DFT results

- IrRhScSi2 [I-4m2]: DFT (r2SCAN) temperature coefficient of resistivity at room temperature 0.38 % per K, resistivity ρ at T = 77 K 2.8 uOhm cm, 8 nm wire resistivity at room temperature along the best of three axes 23 uOhm cm, 300 K current-weighted mean free path of conduction electrons 8.5 nm, Drude scattering time τ at room temperature 12 fs, electron thermal conductivity k$_{e}$ at room temperature (WF law) 37 W m-1 K-1
- Sc$_{5}$Sb$_{4}$S [I4/mmm]: DFT (r2SCAN) Sc c-axis RMS displacement at 298 K 0.094 Å, root mean square atomic displacement (Sc, ⊥ c, 298 K) 0.129 Å, Sb c-axis RMS displacement at 298 K 0.083 Å, root mean square atomic displacement (Sb, ⊥ c, 298 K) 0.081 Å, S c-axis RMS displacement at 298 K 0.079 Å, root mean square atomic displacement (S, ⊥ c, 298 K) 0.119 Å
- NaCl, conduction-band electrons: r2SCAN with spin–orbit coupling Seebeck coefficient α for a doping density of 1e+18/cm³ at room temperature -378 uV/K, Seebeck coefficient α for a doping density of 1e+19/cm³ at room temperature -190 uV/K, Seebeck coefficient α for a doping density of 1e+20/cm³ at room temperature -57 uV/K
- IrTe$_{6}$Cl$_{3}$ [R-3c]: r2SCAN+rVV10 centroid of the Ir-projected phonon DOS 144 cm⁻¹, centroid of the Te-projected phonon DOS 122 cm⁻¹, centroid of the Cl-projected phonon DOS 119 cm⁻¹
- Al$_{2}$PrSi$_{2}$ [P-3m1]: DFT (r2SCAN) total e–ph coupling constant 0.30, percentage of the electron-phonon coupling constant λ from the three lowest branches 35 %, critical temperature for superconductivity with the 4f electrons treated as nonmagnetic 0.00 K, anisotropic superconducting T$_{c}$ neglecting 4f magnetic moments 0.00 K, Sommerfeld constant γ including the electron-phonon factor (1 + λ) 5.2 mJ/(K² mol of formula units), electronic density of states N(E$_{F}$) for both spin directions 0.34 per eV per atom
- Pb$_{3}$Li$_{14}$Cs$_{2}$O$_{14}$ [Immm], conduction-band electrons: r2SCAN with spin–orbit coupling Seebeck coefficient α for a doping density of 1e+18/cm³ at 600 K -523 uV/K, Seebeck coefficient α for a doping density of 1e+19/cm³ at 600 K -326 uV/K, Seebeck coefficient α for a doping density of 1e+20/cm³ at 600 K -148 uV/K, Seebeck coefficient α for a doping density of 1e+21/cm³ at 600 K -40 uV/K
- chalcopyrite InCuTe$_{2}$: HSE06 with spin–orbit coupling Seebeck tensor component S$_{aa}$ at 600 K without doping -434 uV/K, Seebeck tensor component S$_{aa}$ at 900 K without doping -278 uV/K, S$_{c}$ (undoped, 600 K) -391 uV/K, S$_{c}$ (undoped, 900 K) -219 uV/K
- Al, at 300 kelvin: DFT (r2SCAN) (remark: metallic, and in good metals electrons carry most of the heat; the lattice part leaves out scattering by electrons, so may be too high) electron thermal conductivity k$_{e}$ at room temperature (WF law) 340 W m-1 K-1, lattice heat conductivity 21 W m-1 K-1, monoisotopic lattice thermal conductivity 21 W m-1 K-1, lattice contribution to the thermal conductivity with 100 nm grains 17 W m-1 K-1, lattice heat diffusivity 8.9 mm²/s, isochoric heat capacity Cv 2.34 MJ/(m³ K), heat-capacity-weighted anharmonic phonon linewidth as a percentage of frequency 1.5; vs experimental value: thermal conductivity 237 W/(m K) (300 K)
- MnFeP$_{2}$O$_{8}$ [Pmn2$_{1}$], at 600 kelvin: r2SCAN+U phonon frequency below which 50% of the heat is carried for a grain size of 100 nm 77 cm⁻¹, phonon frequency below which 90% of the heat is carried for a grain size of 100 nm 272 cm⁻¹
- CsAl(NH2)4 [P4/n], electrons: HSE06 with spin–orbit coupling largest ratio of power factor to scattering time at room temperature 2.6 ×10¹⁰ W/(m K² s), largest ratio of power factor to scattering time at 600 K 7.3 ×10¹⁰ W/(m K² s), largest ratio of power factor to scattering time at 900 K 13 ×10¹⁰ W/(m K² s)
- CdBaAsF [P4/nmm], conduction-band electrons: r2SCAN with spin–orbit coupling Seebeck coefficient α for a doping density of 1e+18/cm³ at 900 K -518 uV/K, Seebeck coefficient α for a doping density of 1e+19/cm³ at 900 K -323 uV/K, Seebeck coefficient α for a doping density of 1e+20/cm³ at 900 K -146 uV/K
- Ga$_{2}$Se$_{2}$S [Cc]: DFT (r2SCAN) energy above the convex hull 4 meV per atom, cohesive energy per atom 3.47 eV/atom, D$_{calc}$ 4.48 g/cm^3